Formula & Symmetry & System & Functional & Remark & Result \\
\hline
N DB with two Al back bonds and one Ga back bond near the SiO$_{2}$/Al$_{0.25}$Ga$_{0.75}$N interfaces on the polar faces & - & 1.0 Å into the Al0.25Ga0.75N from interface 2, the N face, (000-1), of Al0.25Ga0.75N against SiO2, Fermi level at the VBM of Al0.25Ga0.75N, against H2 molecules & DFT (r2SCAN) & one site in one model; not checked against measurements & formation energy of the defect in charge state 0 relative to the same site passivated by hydrogen 2.43 eV; formation energy of the defect in charge state -1 relative to the same site passivated by hydrogen 3.70 eV \\
In-Ga-Zn oxide (amorphous, 1:1:4 metal atomic ratio) & - & Zn atom (with a share of the trapped electrons; neighbours O at 1.96, 1.99 and 2.04 Å; nearest metal Zn at 2.48 Å; 2.11 Å from the defect) at an O vacancy holding one H (charge -1; as H on metal; the missing O was bonded to 1 In, 1 Ga and 2 Zn; nearest metals Zn at 1.6 Å, In at 1.6 Å, Zn at 2.1 Å, Zn at 2.4 Å and Ga at 2.9 Å) & DFT (r2SCAN) & a learned potential made the glass; it may ionize in a larger cell; metals trap two of the electrons, and in HSE06 such forms are almost never as stable as charge +1 & s-electron gain inside the atomic sphere vs. the same atom with no defect 0.07 \\
Sc,F-codoped polar orthorhombic Hf$_{0.5}$Zr$_{0.5}$O$_{2}$ (Pca2₁) with Sc on 6.25% of cation sites and F on 3.12% of anion sites & - & stress-free, one quasi-random Hf15Zr15Sc2O62F2 cell, single domain, axis 1 the long one and 3 along the polarization as counted from fluorite & hybrid DFT (HSE06) & not checked against measurements & elastic stiffness coefficient c11 (Voigt notation) 360 GPa; elastic stiffness coefficient c22 (Voigt notation) 403 GPa; elastic stiffness coefficient c33 (Voigt notation) 400 GPa; elastic stiffness coefficient c23 (Voigt notation) 130 GPa; elastic stiffness coefficient c13 (Voigt notation) 100 GPa; elastic stiffness coefficient c12 (Voigt notation) 136 GPa \\
wurtzite Al$_{0.67}$Sc$_{0.33}$N (0001) film sandwiched between short-circuited RuO$_{2}$-terminated SrRuO$_{3}$(001) electrodes & - & 8 cation planes thick, ordered alloy with zigzag chains of the rarer cation, cubic perovskite SrRuO3 strained to fit the film, single domain & r2SCAN+rVV10 & this method missed its lab check; the electrode is strained by up to 6.2%; an electrode reconstructed; an interface reacted; a band edge is near the Fermi level in r2SCAN+rVV10, so carriers may spill into the film; includes any change in the interface's bonding & Φ$_{n}$(P away from electrode) − Φ$_{n}$(P toward electrode) 1.34 eV; ferroelectric modulation of the electron barrier height after scaling to a thick film (polarisation away from minus towards the electrode) 1.56 eV; λ$_{eff}$ of the electrode/film interface 0.065 Å \\
In-Ga-Zn oxide (amorphous, 1:3:2 metal atomic ratio) & - & Ga atom (neighbours O at 1.83, 1.84, 1.85 and 1.87 Å; nearest metal Ga at 3.04 Å; 4.5 Å from the defect) at an O vacancy (charge +1; the missing O was bonded to 2 In and 1 Ga; nearest metals In at 1.6 Å, In at 2.3 Å, Ga at 2.8 Å, Zn at 3.3 Å and Ga at 3.4 Å) & LAK on r2SCAN geometries & a learned potential made the glass; this form is never the stable one in HSE06 & s-orbital spin population in the atom's PAW sphere 0.003 electrons; on-site p spin magnetisation within the PAW radius 0.003 electrons; d-projected spin population within the atomic PAW sphere 0.001 electrons \\
Cu_1 on Au(111) & - & - & DFT (PBEsol) & the same calculation in r2SCAN+rVV10 missed its lab check on metal adatoms & adsorption energy relative to the free atom (negative = bound) -3.033 eV \\
cadmium–lanthanum neutral-atom pair in isolation & - & lowest electronic state found, relative to the separate atoms & scalar-relativistic CCSD(T) & not checked against measurements & V(r = 1.6 Å) 27.85 eV; V(r = 1.8 Å) 14.17 eV; V(r = 2 Å) 7.402 eV; V(r = 2.4 Å) 1.667 eV; V(r = 2.6 Å) 0.670 eV; V(r = 2.8 Å) 0.201 eV \\
FeSi-type RuSi & P2$_{1}$3, cubic & Ti in an interstitial position & DD-RSH-CAM + a hydrogenic model with r2SCAN's band mass & an unsure finite-size correction; a lower state may be missing; spin-orbit coupling matters here, and is left out; less sure for a partly filled d or f shell; a level near a band edge may be too shallow; this method missed its lab check & (+/0) donor level above the valence band 0.46 eV; (+/0) donor level below the conduction band 0.01 eV \\
tetragonal Cu2 Sn2 Y1 & P4/nmm, tetragonal & r2SCAN structure & LAK & - & ρλ along the a axis at constant λ 14.9 ×10⁻¹⁶ Ω m²; product of bulk resistivity and electron mean free path for current along c, with constant mean free path 20.3 ×10⁻¹⁶ Ω m²; constant-mean-free-path ρλ (harmonic mean over the three principal axes) 16.3 ×10⁻¹⁶ Ω m² \\
amorphous SiO$_{2}$ with an areal OH density of 4.1 groups/nm² & - & reaction O-H* + Si(nPr)(OMe)3 → O-Si(OMe)3* + C3H8 (first ligand exchange), 1.45 nm² cell & rev-vdW-DF2//r2SCAN+rVV10 & r2SCAN+rVV10 missed its lab check on barriers; one patch of a glass that a learned potential made & activation barrier relative to the adsorbed state 2.16 eV; relative energy of the transition state (zero = separated reactants) 0.81 eV; reverse activation barrier measured from the adsorbed final state 3.13 eV; overall energy barrier including desorption (largest rise from any state to a later one) 2.16 eV \\
HfO2 & P21/c & cleavage on the (-111) plane, baddeleyite structure, axes a < b < c, β = 100°, cut between atomic planes 0.67 Å apart, with O outermost on both sides & PBEsol on rescaled r2SCAN geometries & not checked against measurements & relaxed work of separation W$_{sep}$ in the 1×1 surface cell (both surfaces combined) 2.36 J/m²; unrelaxed work of separation (both surfaces combined) 3.20 J/m²; rigid-block cohesive strength estimated at the separation of maximum traction in r2SCAN 27.5 GPa \\
low-density a-InGaZnO$_{4}$ (ρ = 5.53 g/cm³) & - & In atom (bonded to 6 O; 2.79 Å from the defect) at an O vacancy holding one H (charge -1; as H on metal; the missing O was bonded to 2 In, 1 Ga and 1 Zn; nearest metals Zn at 1.9 Å, Ga at 2.0 Å, In at 2.6 Å, In at 2.8 Å and Ga at 3.2 Å) & LAK on r2SCAN geometries & such values missed their lab check, which had only other elements; a learned potential made the glass; metals trap two of the electrons, and in HSE06 such forms are almost never as stable as charge +1 & ¹¹⁵In quadrupolar coupling constant C_Q 212 MHz \\
hexagonal CdS & - & substitutional Sn impurity at the S site & r2SCAN+rVV10 & a lower state may be missing; the spin is unsure & no. of unpaired electrons for defect charge +4 0.0 \\
bare (001) face of tetragonal-phase SrTiO$_{3}$, terminated by a SrO plane & - & etch step CH3Cl(g) → CH3 (on 1 O and 1 Sr) + Cl (on 2 Sr) (CH3Cl breaking its C-Cl bond), 1.21 nm² cell & RPBE//r2SCAN+rVV10 & not checked against measurements & activation barrier relative to the adsorbed state 1.12 eV; apparent activation barrier relative to the separated reactants 1.14 eV; E$_{b}$,rev 2.55 eV \\
O vacancy near the interface of SiO2 on relaxed Si0.25Ge0.75(001) & - & 0.1 Å into the Si0.25Ge0.75 from interface 1, total charge 0, reaction: Si-Si + H2O → Si-OH + H-Si & r2SCAN+rVV10 + transition-state theory with a kT/h prefactor & one path at one site in one model; not checked against measurements & log10(k$_{forward}$ [s⁻¹]), ZPE included, at 125 °C -11.2; log10(k$_{forward}$ [s⁻¹]), ZPE included, at 400 °C -1.1; log10(k$_{rev}$/s⁻¹) with zero-point energy correction at 125 °C -8.8; log10(k$_{rev}$/s⁻¹) with zero-point energy correction at 400 °C 0.3 \\
parallel bilayer of ZrS2 on H-MoTe2 in AbA BcA stacking & - & sites lettered from the bottom, anions in capitals, strained to a common lattice & optB86b-vdW & not checked against measurements; rough, as the gap is nearly or fully closed; sensitive to the choice of valence shells & interlayer distance between facing atomic planes 3.118 Å \\
gaseous SnMe2(NMe2) & - & name: (dimethylamido)dimethyltin & ωB97M-V without VV10//ωB97X-D3(BJ) & - & μ 0.04 D \\
silicon-doped wurtzite Al$_{0.75}$Sc$_{0.25}$N (6.25% of the cation sites) with 2.08% compensating cation vacancies & - & (0001) film at -2% biaxial strain, one quasi-random Al32Sc12Si3N48 cell & r2SCAN+rVV10 & not checked against measurements & unit-cell edge length a 3.148 Å; c lattice parameter 5.085 Å \\
Br atom transfer from adsorbed MoOBr$_{2}$ to the Si-terminated (112) surface of tetragonal MoSi$_{2}$, leaving MoOBr* & - & - & optB88-vdW//rev-vdW-DF2 & this method puts whole depositions too far uphill & Δ$_{r}$E for separately adsorbed species -0.64 eV \\
the aqueous cleavage of the Si-O bond of SiF3-OB(OH)3⁻ (a cluster model of borosilicate glass) by HF & - & 3 further explicit waters, etchant at 1 mol/L, associative path & PBE0-D3(BJ)/SMD//B3LYP-D4 & this method missed its lab check & ΔG‡(25 °C, largest rise from reactants or any earlier minimum) 28.1 kJ mol⁻¹; log₁₀(k$_{TST}$/s⁻¹) per bond (25 °C, [etchant] = 1 M) 7.9 \\
W/W via interface, bcc (110) on both sides, with 7 S atoms/nm² at the interface & - & listed from the bottom up, close-packed rows parallel & DFT (r2SCAN) & an idealized interface & Q$_{Bader}$/A of the S -6.8 e/nm² \\
model native oxide of Cu: Cu$_{2}$O(100), bridging OH coverage 5.6 per nm² & - & bis(ethylcyclopentadienyl)ruthenium adsorbed on a full inhibitor layer of bis(dimethylamino)dimethylsilane (bound by SiMe2(NMe2)2 + H* → SiC4H12N* + C2H7N; 1.4 per nm²), less one molecule per cell,, 1.43 nm² cell & transition-state theory on HSE06-D3(BJ)//r2SCAN+rVV10 & not checked against measurements; with estimated vibrations & k$_{B}$ T² d ln k$_{des}$/dT for molecular desorption at 250 °C 1.32 eV; lg(k$_{des}$/s⁻¹), molecular desorption, T = 150 °C 2.5; lg(k$_{des}$/s⁻¹), molecular desorption, T = 250 °C 5.5; lg(k$_{des}$/s⁻¹), molecular desorption, T = 350 °C 7.5 \\
gaseous GeH2(OH2) & - & name: aquadihydridogermanium & binary-encounter-Bethe (BEB) theory on Hartree-Fock orbitals with an ωB97M-V threshold & not checked against measurements & total electron ionization (EI) cross-section maximum 7.28 Å²; position of the maximum in the electron ionisation cross-section 60 eV \\
amorphous HfO2 between TaN(001) electrodes with 4.8 more O per nm² & - & N atom (bonded to 6 Ta at 2.15 to 2.28 Å; 4.4 Å into the electrode from the electrode's outer plane) in a stack & DFT (r2SCAN) & one small model of the interface; the stack has a lower, rebuilt form & ground-state Bader charge of N -1.84 e \\
first transition state in the aqueous cleavage of the Sn-O bond of Sn(OH)3-OIn(OH)2(H2O) (a cluster model of an oxide of In, Ga, Zn or Sn, such as IGZO or ITO) by H2O2 (keeping its O-O bond) & - & 3 further explicit waters, etchant at 1 mol/L, a path on which the metal first binds the new group; at this point: Sn-O forms & B3LYP-D4/C-PCM & - & Sn–O_LG distance (LG: leaving group) 2.102 Å; imaginary frequency magnitude 77 cm^-1; d(Sn–O) of the forming bond 3.322 Å; entering group–reaction centre–leaving group angle 84 degrees \\
polar orthorhombic (Pca21) HfO2 with Lu on 6.25% of the cation sites and compensating vacancies on 1.56% of the O sites & - & stress-free, one quasi-random Hf30Lu2O63 cell & r2SCAN+rVV10 & not checked against measurements & unit-cell edge length a 5.238 Å; b-axis length 5.029 Å; c lattice parameter 5.067 Å \\
amorphous GaZnO_x (Ga/Zn = 5/1) & - & Ga atom (bonded to 4 O; 3.48 Å from the defect) at interstitial H (charge -1; as H on metal; nearest metals Ga at 1.6 Å, Ga at 2.4 Å, Ga at 2.9 Å, Ga at 3.0 Å and Zn at 3.1 Å) & LAK on r2SCAN geometries & such values missed their lab check; a learned potential made the glass; usually not the lowest form at this charge & ⁷¹Ga quadrupolar coupling constant C_Q 14.5 MHz \\
elementary step Ta(CH$_{3}$)Cl* → Ta(CH$_{3}$)* + Cl* on the N-terminated (10-11) surface of ε-phase TaN & - & - & RPBE//rev-vdW-DF2 & - & activation barrier relative to the adsorbed reactant 0.67 eV \\
hexagonal C1 W1 & P-6m2, hexagonal & WC-type structure, in tension along [10-10], other stresses relaxed & DFT (r2SCAN) & - & W-C bond length (most elongated bond of this type) under a tensile strain of 27.5% 2.676 Å \\
substitutional Mg on one Si site 1.9 Å below the Si-terminated NbSi$_{2}$(10-12) surface & - & - & rev-vdW-DF2 & - & h_Mg above the clean-surface top atomic plane -1.93 Å; Mg offset from the lattice site 0.05 Å; nearest-neighbor Mg–Si distance 2.62 Å; nearest-neighbor Mg–Nb distance 2.70 Å; q$_{Bader}$(Mg) 1.44 e; maximum relaxation distance of any host atom 0.25 Å \\
amorphous Si$_{3}$N$_{4}$ film surface with NH$_{2}$ and NH site densities of 4.3 and 4.3 nm⁻², respectively & - & reaction Mo(CO)6 → Mo(CO)5* + CO at a full inhibitor layer of acetic acid (bound by AcOH + NH2* → C2H3O2* + NH3; 4.3 per nm²), less one molecule per cell,, 1.16 nm² cell, gas at 10 Pa & transition-state theory on r2SCAN+rVV10 & not checked against measurements; its edge-sharing tetrahedra may be unusually reactive; one patch of a glass that a learned potential made; the slab has a lower form; with estimated vibrations & log10(net TOF / s⁻¹) at 150 °C, without competing reactions -8.0; log10(net TOF / s⁻¹) at 250 °C, without competing reactions -6.5; log10(net TOF / s⁻¹) at 350 °C, without competing reactions -5.5 \\
a-SiOC (9 at.% C, H-free, Si$_{42}$C$_{10}$O$_{64}$ supercell) & - & one CO molecule, at one cell's lowest site, centred 3.19 Å from the nearest atom of the undisturbed glass, closest contact C to O 3.03 Å, at rest & r2SCAN+rVV10 & the glass is a bond-switching model; for the intact gas, which may also react with the glass & maximum guest harmonic frequency in the frozen-host approximation 2190 cm^-1; harmonic vibrational frequency of the guest's 2nd highest mode with the glass atoms frozen 170 cm^-1; harmonic vibrational frequency of the guest's 3rd highest mode with the glass atoms frozen 100 cm^-1; guest harm. vib. freq. (4th highest, glass fixed) 60 cm^-1; guest harm. vib. freq. (5th highest, glass fixed) 50 cm^-1; guest harm. vib. freq. (6th highest, glass fixed) 30 cm^-1 \\